First-principles data

Task: estimate the ωB97M-V//ωB97X-D3(BJ) result for the gas-phase ligand exchange AlH(CH3)2 + Si(CH3)3(N(CH3)2) → Al(N(CH3)2)(CH3)2 + SiH(CH3)3.
Answer: Eckart tunneling factor at the highest transition state (100 °C) 1, Eckart tunneling factor at the highest transition state (200 °C) 1, Eckart tunneling factor at the highest transition state (300 °C) 1 and Eckart tunneling factor at the highest transition state (400 °C) 1

Task: estimate the DFT (r2SCAN) result for an O atom (bonded to 2 In and 2 Ga; 3.28 Å from the defect) at an O vacancy (charge 0; the missing O was bonded to 1 In and 2 Ga; nearest metals Ga at 1.6 Å, Ga at 1.8 Å, In at 2.5 Å, Ga at 3.0 Å and Zn at 3.2 Å) in amorphous In-Ga-Zn oxide (In:Ga:Zn = 1:3:2) (remark: not checked against measurements; a learned potential made the glass; with the core hole its sign may differ).
Answer: initial-state O 1s binding-energy shift (relative to its element's mean in the defect-free film) 0.06 eV and initial-state O 1s binding-energy shift (relative to the same atom without the defect) -0.15 eV

Q: What does LAK on r2SCAN geometries give for an O atom (bonded to 1 In and 2 Ga; 3.78 Å from the defect) at interstitial H (charge +1; as a hydroxyl; nearest metals Ga at 2.2 Å, Ga at 2.4 Å, Ga at 2.7 Å, Ga at 2.7 Å and Ga at 2.8 Å) in a-InGaO (In:Ga = 1:2) (remark: such values missed their lab check; a learned potential made the glass; includes a lasting rearrangement of the glass)?
A: The quadrupole coupling C_Q of ¹⁷O is 4.07 MHz.

Task: estimate the hybrid DFT (HSE06) result for S on N's site next to a vacancy of N in wurtzite AlN (P63mc) (charge -1, spin 1/2, about C1 symmetry, nucleus: Al with 3 N at 1.93 to 1.95 Å, 2.91 Å from the atom with the most spin) (remark: the isotropic part lacks core polarization).
Answer: principal ²⁷Al hyperfine value (smallest in size) 173 MHz, principal ²⁷Al hyperfine value (middle in size) 177 MHz and principal ²⁷Al hyperfine value (largest in size) 219 MHz

Task: estimate the PBEsol ΔSCF on r2SCAN geometries result for the aluminum-magnesium pair (Al_{Ga}–Mg_{Ga}) in beta-Ga₂O₃ (#12) (charge -1, on the Ga site with 6 O at 1.94 to 2.08 Å, atom: Mg with 6 O at 1.98 to 2.15 Å, part of the defect) (remark: such values missed their lab check, which had only other elements; the frozen core may make Mg's shifts 10 to 20% too large).
Answer: core-level Mg 2p binding-energy shift (relative to Mg on Ga's site at charge -1) 0.05 eV

Task: estimate the RPBE on rescaled r2SCAN geometries result for an extra O atom in amorphous Ru50Zr50 (in one cell, at the most stable site, with nearby atoms Zr 2.18, Zr 2.18, Zr 2.22, Ru 2.23, Zr 2.33, Zr 2.60 Å away, without zero-point energy) (remark: not checked against measurements; a learned potential made the glass).
Answer: solution energy at the most stable site (per atom, from triplet O2 gas) -3.96 eV

Task: estimate the r2SCAN molecular dynamics result for a recoiling Hf atom in HfO2 (monoclinic baddeleyite structure, axes a < b < c, β = 99°, bonded to 7 O, 192-atom cell at 0 K, kicked about 3° off [010], 38° from pointing at a bonded neighbour, on a line that passes 1.3 Å from the O atom 1.6 Å ahead).
Answer: greatest kinetic energy of any other atom (after a recoil of 35.7 eV) 3.2 eV, greatest kinetic energy of any other atom (after a recoil of 39.1 eV) 4.0 eV and greatest kinetic energy of any other atom (after a recoil of 42.8 eV) 5.0 eV

Task: estimate the optB88-vdW//rev-vdW-DF2 result for the HfSi(210) surface reaction CH₂CHCHC* → CHCHCHC* + H* (Si-terminated slab, cell edges b < c < a) (remark: not checked against measurements).
Answer: reaction energy (each species adsorbed separately) 0.07 eV